r²SCAN molecular dynamics run on clean (100) surface of tungsten, one impact of a neutral 8 eV He atom, incidence: normal, impact parameters: 1.19 Å (first-layer W) and 1.11 Å (W, 1.5 Å deep), slab temperature: 0 K, depth origin: topmost host atom, positive downward (remark: one trajectory, not a mean) finished: nearest-neighbor distance of the projectile at t = 0.7 fs = 3.48 angstrom, nearest-neighbor distance of the projectile at t = 4 fs = 2.88 angstrom, nearest-neighbor distance of the projectile at t = 7.3 fs = 2.30 angstrom, nearest-neighbor distance of the projectile at t = 10.8 fs = 1.78 angstrom, nearest-neighbor distance of the projectile at t = 14.7 fs = 1.43 angstrom, nearest-neighbor distance of the projectile at t = 19.4 fs = 1.74 angstrom
r²SCAN molecular dynamics run on F/Si(100) at a coverage of 13.5 atoms/nm² (starting from the clean p(2×2) buckled-dimer surface), one impact of a neutral 50 eV Ar atom, incident at 75° from the normal, on a line that passes 1.42 Å from F 0.9 Å above the top and 1.69 Å from F 0.3 Å above the top, slab at 0 K, depths below the host's highest atom, negative above it (remark: one trajectory, not a mean) finished: nearest-neighbor distance of the projectile at t = 149.1 fs = 3.44 angstrom